According to DFT-LDA, SrBaO4 (C2/m) (at 12 GPa) has a hole mass (harmonic mean over directions) of 2.403 m_e.
According to SOGGA, Hf5C4O (R-3m) has a density of states within about 0.2 eV of the Fermi level of 0.266 states/eV per atom.
According to r²SCAN, NiBaGe2 (Cmcm) has a bulk modulus of 69 GPa.
According to rVV10, Pb2GeCl6 (C2/m) (same cell size and shape as Pb2GeBr6) has a mean distance to the nearest neighbour of 2.901 Å and a mean distance from the Cl site to its 3 nearest neighbours of 2.901 Å.
According to r²SCAN, barium indate (Ba2In2O5) (C2/m) (remark: doubtful) has a hole mass (harmonic mean over directions) of 1.527 m_e.
At the r²SCAN level, ScHOSe (P2_1/m) (same cell size and shape as LuHOSe) shows a shear modulus (Hill average) of 26.81 GPa, a Young's modulus (Hill average) of 67.81 GPa, a Poisson's ratio (Hill average) of 0.265, a longitudinal speed of sound in a polycrystal of 4.773 km/s and a transverse speed of sound in a polycrystal of 2.700 km/s.
According to r²SCAN, BaNiGa2 (Cmcm) (+2.25% shear strain between [001] and [010]) has a density of states within about 0.2 eV of the Fermi level of 0.563 states/eV per atom, an energy relative to the unstrained cell of 0.814 meV/atom and a shear stress of 0.532 GPa.
At the DFT-LDA level, PtTe2 (P-3m1) (+1% biaxial strain in the (0001) plane) (remark: doubtful) shows a mean Fermi velocity of 5.401 10⁵ m/s.
According to r²SCAN+SOC, Ir2PtCoGe2Si6 (Pm) (biaxial ε_∥ = -3%, (001) plane) has a volume of 15.0 Å³/atom.
According to r²SCAN, BiSnAg2Au (P3m1) has a computed band gap of 0.00 eV.
According to SevenNet-l3i5 (machine-learned potential), PbZnSeTe (P3m1) has a volume of 34.0 Å³/atom.
According to RS-DDH, C18H12As4 (P-1) (remark: doubtful: the cells may differ in a second way, such as a distortion that only some of them made, so their differences needn't come from the stated change) has a computed band gap of 2.22 eV.